Calculations on W₃S₂Se₄ (P3m1, #156) with r²SCAN+rVV10 yield a hole mass (harmonic mean over directions) of 0.876 m_e.
With rev-vdW-DF2, we obtain for HfMoS2Te2 (P3m1) a formation energy of -0.79 eV per atom.
With MACE-MPA-0 (machine-learned potential), we obtain for FeHg₂SeTe₂ (C2/m, #12) a formation energy of 0.03 eV per atom.
Calculations on W₂ZrS₅Te (Cm, #8) with r²SCAN+D3(BJ) yield a volume of 21.0 Å³ per atom.
With SevenNet-0 (machine-learned potential), we obtain for ordered NaMg₀.₅Cd₀.₅F₃ (R3, #146) a lowest optical phonon at the zone centre (negative if imaginary) of 70.43 cm⁻¹.
With SevenNet-0 (machine-learned potential), we obtain for Pd₆Se (R3̄m, #166) a formation energy of -0.03 eV per atom.
Calculations on BaTiO3 (Amm2) (+1.5% shear strain between [010] and [100]) with GGA-PBEsol yield an energy relative to the unstrained cell of 1.073 meV/atom and a shear stress of 1.807 GPa.
With HSE06, we obtain for Ca₂Pt₂In (C2/c, #15) ((100)-plane biaxial strain: +1.5%) a calculated band gap of 0.00 eV.
With PET-OMat-S (machine-learned potential), we obtain for YPd₂Sb (P6₃/mmc, #194) a volume of 20.5 Å³ per atom.
With GGA-PBEsol, we obtain for monoclinic NiWO₄ (uniaxial [010] strain of +1.5%) (remark: doubtful) a hole mass (harmonic mean over directions) of 1.055 m_e.
Calculations on Ca₂HfBiO₆ (R3, #146) (uniaxial [11̄00] strain of +3%) with WC yield a density of states within about 0.2 eV of the Fermi level of 0.376 states/eV per atom.
Calculations on Sb₄Ta₂O₁₁ (P1̄, #2) ((001)-plane biaxial strain: -1.5%) with HSE06 yield a calculated band gap of 3.68 eV.
With HSE06, we obtain for Ba3Ag2Bi4 (C2/m) a density of states within about 0.2 eV of the Fermi level of 0.161 states/eV per atom.
Calculations on Zn₃TlFeO₆ (R3m, #160) with LDA yield a net magnetic moment of 0.25 μB per atom.
With AM05, we obtain for TiPtO₄ (Imm2, #44) (remark: doubtful: it includes the strain energy of another functional's geometry) an energy relative to the P2/m order of 11.03 meV/atom.
With r²SCAN, we obtain for Co₃CuAl₄ (P4/mmm, #123) a volume of 11.6 Å³ per atom.
With EV93, we obtain for CO₂-III (Cmce, #64) a hole mass (harmonic mean over directions) of 3.357 m_e.
With SOGGA11, we obtain for Nb2GaC (R3m) a volume of 14.7 Å³ per atom.
Calculations on GaB₂N₂As (Fmm2, #42) (at the lattice parameters of AlB₂N₂As) with TASK yield a mean electron effective mass of 0.30 electron masses.
Calculations on CdAl₂B₆ (P6/mmm, #191) with AM05 yield a volume of 9.3 Å³ per atom.
With r²SCAN+D3(BJ)-ATM, we obtain for C₄H₁₀N₂O₄ (Pccn, #56) ((010)-plane biaxial strain: +1%) a mean electron effective mass of 2.91 electron masses.
Calculations on Hg₃SeTe₂ (Cm, #8) (Cm atomic arrangement) with r²SCAN yield a calculated band gap of 0.00 eV.
With r²SCAN, we obtain for Co₃Ga (Immm, #71) a calculated band gap of 0.00 eV.
With SevenNet-0 (machine-learned potential), we obtain for FeAu5Ag2 (I4/mmm) a formation energy of 0.06 eV per atom.